Calculated properties

compound  space group  case  functional  calculated widest band gap in the vicinity of the Fermi level [eV]  calculated ε(lowest unoccupied) − ε(highest occupied) [eV]
Ga₆AlP₂As₅  No. 8  Sb incorporated on the P sublattice (next to 1 Al and 3 Ga), site fraction 1/6  HSE06  1.772  1.772
Li2PbSnS2Se2  C2  -  PBE0  3.237  3.237